{"compound": "cubic perovskite SrFeO3", "space_group": "Pm-3m", "method": "LDA", "density of states within about 0.4 eV of the Fermi energy [states/eV per atom]": 0.282, "spin polarization near the Fermi level [%]": -36.40, "maximum spin magnetic moment on a single atom [μB]": 2.721, "measured": "ordered moment = 2.7 μB (perovskite, for Fe, 77 K, helical spin structure)"}
{"compound": "Be17Zr2", "space_group": "R-3m", "method": "PBEsol", "density of states within about 0.4 eV of the Fermi energy [states/eV per atom]": 0.162}
{"compound": "ZrTi3Nb2Sb2", "space_group": "I4mm", "method": "r2SCAN", "density of states within about 0.4 eV of the Fermi energy [states/eV per atom]": 0.732, "G_Hill [GPa]": 66.67, "Hill-averaged Young's modulus [GPa]": 171.2, "alloy formation enthalpy from the P4/mmm parent compounds Ti2NbSb and Zr2NbSb [meV atom⁻¹]": 26.43, "isotropic Poisson ratio (VRH)": 0.284, "aggregate compressional wave velocity V_P [km/s]": 5.503}
{"compound": "MgLa2", "space_group": "Fmmm", "method": "PBEsol", "density of states within about 0.4 eV of the Fermi energy [states/eV per atom]": 1.190}
{"compound": "V10Ge7", "space_group": "P-31m", "system": "substitutional aluminum on the germanium site (6-fold site), doped with 7.14% aluminum", "method": "HISS", "density of states within about 0.4 eV of the Fermi energy [states/eV per atom]": 0.419}
{"compound": "HfTa3C4", "space_group": "I4/mmm", "system": "neutral C vacancy (next to 1 Hf and 5 Ta), 32-atom cell", "method": "HSE06", "density of states within about 0.4 eV of the Fermi energy [states/eV per atom]": 0.255}
{"compound": "PtNi3Ge2", "space_group": "P4mm", "method": "HSE06", "density of states within about 0.4 eV of the Fermi energy [states/eV per atom]": 0.172}
{"compound": "Cu2Ge", "space_group": "P4/nmm", "method": "WC", "density of states within about 0.4 eV of the Fermi energy [states/eV per atom]": 0.323}
{"compound": "RuSn2", "space_group": "I4/mcm", "system": "Os substituting for Ru, 25% Os", "method": "WC", "density of states within about 0.4 eV of the Fermi energy [states/eV per atom]": 0.660}
{"compound": "Zr5ScNbRh5", "space_group": "P1", "system": "near configuration", "method": "r2SCAN", "density of states within about 0.4 eV of the Fermi energy [states/eV per atom]": 0.668, "energy of the pair relative to the two isolated defects [eV]": -0.121}
{"compound": "LuIr3B2", "space_group": "P6/mmm", "system": "neutral boron vacancy defect, 36-atom supercell", "method": "HSE06", "density of states within about 0.4 eV of the Fermi energy [states/eV per atom]": 0.257}
{"compound": "HfCu4Zn4", "space_group": "I4/mmm", "system": "Li substituting for Zn, 1 in 12", "method": "r2SCAN+SOC", "density of states within about 0.4 eV of the Fermi energy [states/eV per atom]": 0.302}
{"compound": "Hf3Co2Cu3", "space_group": "P31m", "method": "optB88-vdW", "density of states within about 0.4 eV of the Fermi energy [states/eV per atom]": 0.740}
{"compound": "Ti3AlN2", "space_group": "P6_3/mmc", "system": "substitutional molybdenum on the titanium site (6-fold site), 1-in-24 replacement", "method": "r2SCAN+rVV10", "density of states within about 0.4 eV of the Fermi energy [states/eV per atom]": 0.439}
{"compound": "Ca5AuZn4", "space_group": "P4/mmm", "method": "r2SCAN", "density of states within about 0.4 eV of the Fermi energy [states/eV per atom]": 0.623}
{"compound": "Ti10CuSb5", "space_group": "C2", "method": "vdW-DF-cx", "density of states within about 0.4 eV of the Fermi energy [states/eV per atom]": 0.965}